rhombohedral InVF2 in R-3m | r²SCAN+U+rVV10 | ρ_calc: 4.59 g/cc
Sr3MgRh2O9 in P-3m1 | DFT-r2SCAN | per-atom electron population of the occupied Rh(4d) states: 6.7 | normalized first moment of the occupied Rh 4d projected density of states about EF: -4.76 eV | per-atom electron population of the occupied O(2p) states: 5.1 | normalized first moment of the occupied O 2p projected density of states about EF: -3.12 eV
NaCaAs in Pnma | DFT-r2SCAN | electronic band gap at the r2SCAN level without SOC: 1.73 eV
monoclinic C6H15CdN9O3 in Cc | r²SCAN+rVV10 | per-atom electron population of the occupied Cd(4d) states: 10 | VBM-referenced center of mass of the occupied Cd 4d partial DOS: -6.26 eV | per-atom electron population of the occupied C(2p) states: 2.8 | VBM-referenced center of mass of the occupied C 2p partial DOS: -4.85 eV | per-atom electron population of the occupied O(2p) states: 5.1 | VBM-referenced center of mass of the occupied O 2p partial DOS: -4.04 eV